DFT results

With r2SCAN meta-GGA, we obtain for N_O–Sr_Zr in monoclinic ZrO₂ (charge state +3, at the O site coordinated by 3 Zr at 2.05–2.16 Å) (remark: such values missed their lab check, which had only other elements) an initial-state Zr 3d binding-energy shift from the perfect crystal (one atom 2.7 Å from the defect's centre) of 0.70 eV, an initial-state Zr 3d binding-energy shift from the perfect crystal (one atom 3.6 Å from the defect's centre) of 0.65 eV and an initial-state Zr 3d binding-energy shift from the perfect crystal (one atom 3.7 Å from the defect's centre) of 0.55 eV.